Simulation summary

[rev-vdW-DF2//r²SCAN+rVV10] Si(111) with one Cl on each top Si atom, etch step H(g) → H (on its neighbour Si), with none of the surface's bonds parted (the first reaction of H• near the Si-Si back bond of (*Si)3SiCl), in-plane supercell area: 1.15 nm2 (remark: not checked against measurements): adsorption energy before reaction (negative if bound) = -0.06 eV, reaction energy (from the separated reactants to the product) = -0.51 eV
[RPBE//r²SCAN+rVV10] silanol-terminated SiO2(101) in the α-cristobalite structure, αOH = 4.9 OH/nm² (single silanols only), reaction O-SiMe2(NMe2)* + H2O2 → O-SiMe2(OOH)* + HNMe2 (co-reactant's ligand exchange; following O-H* + SiMe2(NMe2)2 → O-SiMe2(NMe2)* + HNMe2; the grafted Si is bonded to one O of the surface), 1.63 nm² simulation cell (remark: not checked against measurements): adsorption energy before reaction (negative if bound) = -0.27 eV, reaction energy (from the separated reactants to the separated products) = -0.57 eV, reaction energy (from the separated reactants to the separated products, at the best site found) = -0.64 eV, reaction energy (from the separated reactants to the adsorbed products, before desorption) = -0.96 eV, desorption energy of the gaseous product = 0.40 eV